Relaxed structures from a DFT study of Pt(CH3)2Cp adsorbed on Pt(111)

They can include metastable forms and reference structures, such as a clean host or a free molecule. Learned potentials proposed many of the starting structures, and made any amorphous part.

A slab (C7H11Pt77), relaxed in rev-vdW-DF2 with the first 38 atoms held:
95
Lattice="12.1874 0 0 -6.0937 10.5546 0 0 0 25" pbc="T T F"
Pt 0 0 6
Pt 4.811 0.555 6
Pt 9.622 1.111 6
Pt 2.245 1.667 6
Pt 7.056 2.222 6
Pt -0.321 2.777 6
Pt 4.49 3.333 6
Pt 9.301 3.889 6
Pt 1.924 4.444 6
Pt 6.735 5 6
Pt -0.641 5.555 6
Pt 4.169 6.111 6
Pt -3.207 6.666 6
Pt 1.604 7.222 6
Pt 6.414 7.777 6
Pt -0.962 8.333 6
Pt 3.849 8.888 6
Pt -3.528 9.444 6
Pt 1.283 9.999 6
Pt 3.207 0.37 8.283
Pt 8.018 0.926 8.283
Pt 0.641 1.481 8.283
Pt 5.452 2.037 8.283
Pt 10.263 2.592 8.283
Pt 2.886 3.148 8.283
Pt 7.697 3.703 8.283
Pt 0.321 4.259 8.283
Pt 5.132 4.814 8.283
Pt -2.245 5.37 8.283
Pt 2.566 5.925 8.283
Pt 7.377 6.481 8.283
Pt 0 7.036 8.283
Pt 4.811 7.592 8.283
Pt -2.566 8.147 8.283
Pt 2.245 8.703 8.283
Pt -5.132 9.258 8.283
Pt -0.321 9.814 8.283
Pt 4.49 10.369 8.283
Pt 1.607 0.194 10.537
Pt 6.425 0.742 10.531
Pt 11.23 1.293 10.533
Pt 3.862 1.857 10.528
Pt 8.664 2.403 10.531
Pt 1.292 2.968 10.535
Pt -1.287 4.081 10.542
Pt 0.963 5.735 10.55
Pt -1.596 6.85 10.522
Pt 0.659 8.512 10.531
Pt -1.922 9.622 10.532
Pt 2.901 10.171 10.524
Pt 6.111 3.539 10.569
Pt 3.547 4.644 10.561
Pt 8.311 5.188 10.6
Pt 5.793 6.298 10.602
Pt 3.231 7.379 10.566
Pt -4.215 7.978 10.578
Pt 5.469 9.047 10.59
Pt 0.02 0.05 12.83
Pt 4.844 0.564 12.828
Pt 9.641 1.101 12.834
Pt 2.26 1.685 12.834
Pt 7.075 2.193 12.835
Pt -0.291 2.793 12.833
Pt 4.491 3.296 12.819
Pt 9.345 3.821 12.82
Pt 1.931 4.448 12.837
Pt -3.126 6.768 12.761
Pt 1.61 7.225 12.836
Pt -0.916 8.36 12.833
Pt 3.824 8.926 12.804
Pt -3.477 9.511 12.832
Pt 1.296 10 12.833
Pt -0.63 5.562 12.871
Pt 4.19 6.089 12.931
Pt 6.733 4.942 13.037
Pt 6.493 7.835 13.066
C 4.895 6.213 14.904
C 6.09 5.302 15.037
Pt 8.977 5.359 14.969
C 5.445 7.591 14.995
C 6.857 7.548 15.226
H 4.815 8.454 15.227
H 5.905 4.327 15.502
H 4.007 5.978 15.509
C 7.207 6.139 15.633
H -4.767 8.401 15.608
H 8.151 3.115 16.023
H -2.056 7.456 15.965
H 9.882 3.387 16.44
C 8.885 3.847 16.39
H -1.14 5.974 16.42
C -2.138 6.431 16.355
H 7.238 6.08 16.739
H -2.624 6.422 17.341
H 8.593 4.234 17.377

A slab (C7H11Pt77), relaxed in rev-vdW-DF2 with the first 38 atoms held:
95
Lattice="12.1874 0 0 -6.0937 10.5546 0 0 0 25" pbc="T T F"
Pt 0 0 6
Pt 4.811 0.555 6
Pt 9.622 1.111 6
Pt 2.245 1.667 6
Pt 7.056 2.222 6
Pt -0.321 2.777 6
Pt 4.49 3.333 6
Pt 9.301 3.889 6
Pt 1.924 4.444 6
Pt 6.735 5 6
Pt -0.641 5.555 6
Pt 4.169 6.111 6
Pt -3.207 6.666 6
Pt 1.604 7.222 6
Pt 6.414 7.777 6
Pt -0.962 8.333 6
Pt 3.849 8.888 6
Pt -3.528 9.444 6
Pt 1.283 9.999 6
Pt 3.207 0.37 8.283
Pt 8.018 0.926 8.283
Pt 0.641 1.481 8.283
Pt 5.452 2.037 8.283
Pt 10.263 2.592 8.283
Pt 2.886 3.148 8.283
Pt 7.697 3.703 8.283
Pt 0.321 4.259 8.283
Pt 5.132 4.814 8.283
Pt -2.245 5.37 8.283
Pt 2.566 5.925 8.283
Pt 7.377 6.481 8.283
Pt 0 7.036 8.283
Pt 4.811 7.592 8.283
Pt -2.566 8.147 8.283
Pt 2.245 8.703 8.283
Pt -5.132 9.258 8.283
Pt -0.321 9.814 8.283
Pt 4.49 10.369 8.283
Pt 1.622 0.18 10.531
Pt 11.228 1.29 10.532
Pt 3.863 1.839 10.524
Pt 8.663 2.416 10.536
Pt 1.294 2.964 10.531
Pt 6.098 3.516 10.533
Pt -1.27 4.079 10.528
Pt 3.532 4.626 10.531
Pt 8.348 5.191 10.536
Pt 5.769 6.303 10.542
Pt 5.461 9.073 10.522
Pt 6.431 0.715 10.589
Pt 0.98 5.761 10.569
Pt -1.584 6.866 10.561
Pt 3.18 7.41 10.599
Pt -4.169 7.957 10.55
Pt 0.661 8.52 10.602
Pt -1.901 9.601 10.566
Pt 2.841 10.2 10.577
Pt 0.047 0.028 12.833
Pt 4.787 0.593 12.804
Pt 9.673 1.179 12.832
Pt 2.259 1.667 12.834
Pt 7.076 2.273 12.83
Pt -0.286 2.786 12.828
Pt 4.511 3.324 12.833
Pt 9.316 3.908 12.834
Pt 1.945 4.415 12.835
Pt 6.766 5.015 12.833
Pt -0.64 5.518 12.819
Pt 4.213 6.042 12.82
Pt -3.2 6.671 12.837
Pt 3.931 8.991 12.759
Pt -3.521 9.447 12.836
Pt 6.426 7.784 12.873
Pt -0.94 8.311 12.932
Pt 1.603 7.164 13.037
Pt 1.363 10.058 13.065
C -0.232 8.436 14.905
C 0.964 7.525 15.038
Pt 3.852 7.585 14.966
C 0.317 9.814 14.995
H 5.78 0.122 15.228
C 1.73 9.773 15.224
H 0.78 6.552 15.506
H -1.12 8.2 15.511
H 8.386 0.071 15.606
C 2.081 8.364 15.63
H 5.035 9.678 15.938
H 3.009 5.357 16.045
C 4.928 8.662 16.346
H 4.753 5.603 16.427
C 3.762 6.079 16.395
H 5.916 8.186 16.435
H 2.114 8.306 16.736
H 4.428 8.681 17.326
H 3.498 6.474 17.386

A slab (C7H11Pt77), relaxed in rev-vdW-DF2 with the first 38 atoms held:
95
Lattice="12.1874 0 0 -6.0937 10.5546 0 0 0 25" pbc="T T F"
Pt 0 0 6
Pt 4.811 0.555 6
Pt 9.622 1.111 6
Pt 2.245 1.667 6
Pt 7.056 2.222 6
Pt -0.321 2.777 6
Pt 4.49 3.333 6
Pt 9.301 3.889 6
Pt 1.924 4.444 6
Pt 6.735 5 6
Pt -0.641 5.555 6
Pt 4.169 6.111 6
Pt -3.207 6.666 6
Pt 1.604 7.222 6
Pt 6.414 7.777 6
Pt -0.962 8.333 6
Pt 3.849 8.888 6
Pt -3.528 9.444 6
Pt 1.283 9.999 6
Pt 3.207 0.37 8.283
Pt 8.018 0.926 8.283
Pt 0.641 1.481 8.283
Pt 5.452 2.037 8.283
Pt 10.263 2.592 8.283
Pt 2.886 3.148 8.283
Pt 7.697 3.703 8.283
Pt 0.321 4.259 8.283
Pt 5.132 4.814 8.283
Pt -2.245 5.37 8.283
Pt 2.566 5.925 8.283
Pt 7.377 6.481 8.283
Pt 0 7.036 8.283
Pt 4.811 7.592 8.283
Pt -2.566 8.147 8.283
Pt 2.245 8.703 8.283
Pt -5.132 9.258 8.283
Pt -0.321 9.814 8.283
Pt 4.49 10.369 8.283
Pt 1.609 0.178 10.541
Pt 6.42 0.75 10.538
Pt 11.229 1.281 10.536
Pt 3.866 1.857 10.542
Pt 8.661 2.398 10.535
Pt 1.288 2.953 10.537
Pt -1.283 4.072 10.544
Pt 3.532 4.616 10.533
Pt 0.958 5.73 10.549
Pt -1.602 6.845 10.543
Pt 3.21 7.393 10.532
Pt 0.643 8.513 10.537
Pt -1.921 9.626 10.541
Pt 2.892 10.171 10.531
Pt 6.118 3.558 10.608
Pt 8.325 5.185 10.577
Pt 5.791 6.284 10.577
Pt -4.183 7.96 10.56
Pt 5.469 9.041 10.568
Pt 4.822 0.562 12.838
Pt 9.632 1.084 12.828
Pt 2.26 1.661 12.836
Pt 7.061 2.207 12.844
Pt -0.292 2.75 12.826
Pt 4.503 3.33 12.848
Pt 9.305 3.826 12.813
Pt 1.928 4.435 12.834
Pt 4.148 6.09 12.796
Pt -3.18 6.706 12.815
Pt 1.603 7.222 12.834
Pt -0.938 8.347 12.84
Pt 3.847 8.883 12.823
Pt -3.513 9.453 12.837
Pt 1.288 9.993 12.832
Pt -6.084 10.548 12.835
Pt -0.611 5.541 12.882
Pt 6.41 7.761 12.97
Pt 6.774 5.009 13.103
Pt -2.351 5.34 14.961
C 6.289 7.168 15.009
C 6.739 5.73 15.113
H 5.22 7.348 15.194
H 5.976 5.036 15.501
H 9.129 2.963 15.791
H -1.263 3.127 15.838
C 7.24 7.969 15.773
H -5.026 9.049 15.894
C 7.997 5.764 15.967
C 9.968 3.602 16.098
H -0.868 7.105 16.112
H -0.08 5.491 16.263
C -1.02 6.048 16.377
C -4.005 7.165 16.35
H 8.012 5.014 16.768
H -3.217 7.511 17.017
H 9.924 3.82 17.174
H -1.407 5.942 17.399

A slab (C7H11Pt77), relaxed in rev-vdW-DF2 with the first 38 atoms held:
95
Lattice="12.1874 0 0 -6.0937 10.5546 0 0 0 25" pbc="T T F"
Pt 0 0 6
Pt 4.811 0.555 6
Pt 9.622 1.111 6
Pt 2.245 1.667 6
Pt 7.056 2.222 6
Pt -0.321 2.777 6
Pt 4.49 3.333 6
Pt 9.301 3.889 6
Pt 1.924 4.444 6
Pt 6.735 5 6
Pt -0.641 5.555 6
Pt 4.169 6.111 6
Pt -3.207 6.666 6
Pt 1.604 7.222 6
Pt 6.414 7.777 6
Pt -0.962 8.333 6
Pt 3.849 8.888 6
Pt -3.528 9.444 6
Pt 1.283 9.999 6
Pt 3.207 0.37 8.283
Pt 8.018 0.926 8.283
Pt 0.641 1.481 8.283
Pt 5.452 2.037 8.283
Pt 10.263 2.592 8.283
Pt 2.886 3.148 8.283
Pt 7.697 3.703 8.283
Pt 0.321 4.259 8.283
Pt 5.132 4.814 8.283
Pt -2.245 5.37 8.283
Pt 2.566 5.925 8.283
Pt 7.377 6.481 8.283
Pt 0 7.036 8.283
Pt 4.811 7.592 8.283
Pt -2.566 8.147 8.283
Pt 2.245 8.703 8.283
Pt -5.132 9.258 8.283
Pt -0.321 9.814 8.283
Pt 4.49 10.369 8.283
Pt 1.604 0.179 10.531
Pt 11.217 1.284 10.523
Pt 1.288 2.948 10.53
Pt -1.288 4.056 10.533
Pt 3.531 4.611 10.528
Pt 0.963 5.736 10.532
Pt 5.777 6.282 10.534
Pt -1.602 6.84 10.524
Pt 3.216 7.394 10.534
Pt -4.156 7.958 10.544
Pt 5.451 9.065 10.534
Pt 6.415 0.722 10.601
Pt 3.866 1.823 10.571
Pt 8.633 2.398 10.563
Pt 6.103 3.493 10.562
Pt 8.339 5.184 10.55
Pt 0.685 8.548 10.579
Pt -1.9 9.648 10.597
Pt 2.863 10.18 10.589
Pt 9.672 1.118 12.799
Pt 2.22 1.671 12.837
Pt -0.317 2.767 12.834
Pt 4.465 3.36 12.82
Pt 9.305 3.888 12.832
Pt 1.923 4.414 12.832
Pt 6.739 5.005 12.838
Pt -0.632 5.502 12.833
Pt 4.182 6.094 12.836
Pt 1.644 7.143 12.835
Pt 6.415 7.754 12.835
Pt -0.906 8.21 12.762
Pt 3.884 8.849 12.828
Pt -3.597 9.447 12.817
Pt 6.084 10.547 12.835
Pt 7.034 2.222 12.924
Pt -3.202 6.662 12.871
Pt 4.772 0.593 13.037
Pt 1.297 9.902 13.068
C 6.798 1.551 14.9
C 7.712 0.381 14.992
C 5.409 0.976 15.035
Pt -2.079 8.999 14.966
H 8.775 0.492 15.223
C 0.871 9.737 15.226
H 4.66 1.628 15.499
H 7.042 2.436 15.506
H 1.324 8.822 15.609
C -0.523 10.145 15.632
H 2.493 0.283 16.034
H -0.855 6.934 15.954
H -2.593 6.909 16.43
C -1.69 7.531 16.352
H -4.247 9.203 16.43
C -3.344 9.83 16.39
H -0.592 10.148 16.738
H -1.436 7.955 17.334
H -2.868 9.875 17.38
